Simulation summary

Task: estimate the GGA-PBEsol result for Sr2TiSnO6 (I4/m) (remark: doubtful: the cell and its end members may not have kept one structure).
Answer: enthalpy of mixing ΔH_mix from the I4/mcm end members SrTiO3 and SrSnO3 4.631 meV atom⁻¹